Calculated properties

Calculations on the (100) surface of Cs2TiBrICl4 (space group I4mm) (3.7 Å film) with LDA yield a CBM depth below vacuum of 4.76 eV.
With GGA-PBE, we obtain for AuCuSn₂ (space group P-3m1) a density of states N(E) averaged over approximately EF ± 0.2 eV of 0.318 states/eV per atom and an average band velocity magnitude at EF of 11.40 10⁵ m/s.
Calculations on the I(Se) defect (site 1 of 4) in ordered W₀.₇₅Mo₀.₂₅Se₂ (space group P-6m2) (on 1 of 24 sublattice sites) with LDA (remark: doubtful) yield a net magnetic moment of the simulation cell (spin only) of 0.221 μB and a largest single-site spin moment (m_max) of 0.047 μB.
With GGA-PBE, we obtain for the (110) B2 IrAl surface (space group Pm-3m) (6.3 Å thin film) a work function φ of 5.13 eV.
Calculations on Al₄Te₂SeS (space group Pm) (ε_biaxial = +0.5%, strain plane (100) in the ordered-cell basis) with mBJ yield a calculated max. energy gap near EF of 2.194 eV and a calculated ε(lowest unoccupied) − ε(highest occupied) of 2.194 eV.
Calculations on the (001) TiN surface (12.6 Å thin film) with PET-OMat-S (machine-learned potential) yield a specific surface energy of 1.10 J/m².
Calculations on In₆AsSb₅ (space group Cm) with PBE+D3 yield an E_f of -0.14 eV per atom.
With r2SCAN+rVV10, we obtain for CdMgZn2S3Se (space group Cm) an E_f of -1.06 eV per atom.